At the DFT (r2SCAN) level, the 36 Ga atoms in amorphous gallium zinc oxide with an atomic Ga:Zn ratio of 1:1 (quenched structure 7, no defects) (remark: such values missed their lab check; a learned potential made the glass) shows an all-site mean magnitude of C_Q (eQV_zz/h) for ⁷¹Ga of 16.6 MHz, a site-averaged magnitude of the ⁷¹Ga NMR quadrupolar coupling C_Q (31 sites with 4 O in the first coordination shell) of 16.5 MHz and a site-averaged magnitude of the ⁷¹Ga NMR quadrupolar coupling C_Q (4 sites with 5 O in the first coordination shell) of 17.5 MHz. According to HSE06 on r2SCAN geometries, the 36 Ga atoms in amorphous indium gallium oxide with an atomic In:Ga ratio of 1:1 (quenched structure 5, no defects) (remark: such values missed their lab check; a learned potential made the glass) has an all-site mean magnitude of C_Q (eQV_zz/h) for ⁷¹Ga of 16.8 MHz, a site-averaged magnitude of the ⁷¹Ga NMR quadrupolar coupling C_Q (23 sites with 4 O in the first coordination shell) of 18.1 MHz and a site-averaged magnitude of the ⁷¹Ga NMR quadrupolar coupling C_Q (11 sites with 5 O in the first coordination shell) of 15.1 MHz.